Computed values

Compound; System; Functional; Remark; Solute segregation energy from its most stable site in bulk Cu to the most favourable segregation site (negative for exothermic segregation) [eV]
Co at the Σ5 (210)[001] symmetric tilt grain boundary in fcc Cu; 1.17 solute atoms per nm²; DFT (r2SCAN); "this method missed its lab check; the solute's site lies off the boundary plane"; -0.01